{"compound": "hexagonal ZnNiTb", "space_group": "P-62m", "system": "(11-21) surface plane", "method": "the study of adsorption in HSE06+D4 (starting from r2SCAN's structures)", "remark": "on one of two sides that nearly tie", "ΔE_ads(COOH) at the HSE06-D4 level [eV]": -2.43, "E_ads(COOH) − E_ads(HCOO) (HSE06+D4) [eV]": 1.08, "ΔE_ads(HCOO) at the HSE06-D4 level [eV]": -3.51}
{"compound": "orthorhombic Al₅Ni₂La", "space_group": "Immm", "system": "(103) surface plane", "method": "the study of adsorption in HSE06+D4 (starting from r2SCAN's structures)", "ΔE_ads(COOH) at the HSE06-D4 level [eV]": -1.92, "E_ads(COOH) − E_ads(HCOO) (HSE06+D4) [eV]": 0.92, "ΔE_ads(HCOO) at the HSE06-D4 level [eV]": -2.84}
{"compound": "C15 Ni₂La", "system": "(100) surface plane", "method": "the study of adsorption in HSE06+D4 (starting from r2SCAN's structures)", "ΔE_ads(COOH) at the HSE06-D4 level [eV]": -2.92, "E_ads(COOH) − E_ads(HCOO) (HSE06+D4) [eV]": 0.66, "ΔE_ads(HCOO) at the HSE06-D4 level [eV]": -3.58}
{"compound": "tetragonal Sn₂AgNa₂", "space_group": "I4₁/amd", "system": "(001) surface plane", "method": "the study of adsorption in HSE06+D4 (starting from r2SCAN+rVV10's structures)", "ΔE_ads(COOH) at the HSE06-D4 level [eV]": -0.53}
{"compound": "tetragonal Cu₂PrGe₂", "space_group": "I4/mmm", "system": "(103) surface plane", "method": "the study of adsorption in HSE06+D4 (starting from r2SCAN's structures)", "ΔE_ads(COOH) at the HSE06-D4 level [eV]": -1.50, "E_ads(COOH) − E_ads(HCOO) (HSE06+D4) [eV]": 1.06, "ΔE_ads(HCOO) at the HSE06-D4 level [eV]": -2.57}
{"compound": "orthorhombic Al₅Ag₅La₂", "space_group": "Pmmm", "system": "(001) surface plane", "method": "the study of adsorption in HSE06+D4 (starting from r2SCAN's structures)", "ΔE_ads(COOH) at the HSE06-D4 level [eV]": -2.10, "E_ads(COOH) − E_ads(HCOO) (HSE06+D4) [eV]": 1.30, "ΔE_ads(HCOO) at the HSE06-D4 level [eV]": -3.40}
{"compound": "LiAg7", "space_group": "P4/mmm", "system": "(112) surface", "method": "the study of adsorption in HSE06+D4 (starting from r2SCAN's structures)", "ΔE_ads(COOH) at the HSE06-D4 level [eV]": -0.98, "ΔE_ads(HCOO) at the HSE06-D4 level [eV]": -2.28, "E_ads(COOH) − E_ads(HCOO) (HSE06+D4) [eV]": 1.299}
{"compound": "CaCu5In", "space_group": "Pnma", "system": "(011) surface", "method": "the study of adsorption in HSE06+D4 (starting from r2SCAN's structures)", "ΔE_ads(COOH) at the HSE06-D4 level [eV]": -2.07, "ΔE_ads(HCOO) at the HSE06-D4 level [eV]": -3.11, "E_ads(COOH) − E_ads(HCOO) (HSE06+D4) [eV]": 1.044}